Calculated properties

uncovered (111) face of copper, surface Cu atom (bonded to 9 Cu, and to N of the adsorbate; 0.2 Å above the adsorbate-free surface's top heavy atom) beside intact adsorbed Ge(NMe2)4, coverage 1.14 per nm²; r²SCAN on r²SCAN+rVV10 geometries; atoms-in-molecules (AIM) charge on Cu in the ground state 0.13 e; Bader atomic charge q(Cu) in the core-hole final state, hole charge counted 0.62 e
Be-substituted rocksalt MgO (12 Be_Mg per 16-f.u. cell), lowest arrangement found, stress-free, space group C2/m, pseudocubic axes a ≤ b ≤ c; PBEsol (remark: not checked against measurements; the rock-salt cell is probably only metastable; the structure is a saddle, not a minimum); lattice parameter along the a axis 3.733 angstrom; unit-cell edge length b 3.733 angstrom; lattice constant c 4.115 angstrom; V/f.u. 14.34 Å3; largest departure of a unit-cell angle from 90° 0.5 degrees
In₃AlAs₄ (space group #215), Pt in an interstitial position (Ptᵢ), an ordered alloy; r²SCAN+rVV10 with HSE06 band edges (remark: a lower state may be missing; spin-orbit coupling matters here, and is left out; less sure for a partly filled d or f shell); trap level Et − Ev (+1/0) 0.30 eV; trap depth Ec − Et (+1/0) 0.73 eV
zinc-blende ZnSe, Zn vacancy defect (VZn), net spin 0 μB at charge 0 and 1 μB at charge -1, in a metastable form at charge -1; HISS (remark: one vibration describes it poorly; such barriers missed their lab check, and real ones can be far lower); classical barrier for electron capture at charge state 0 (configuration-coordinate diagram) 0.00 eV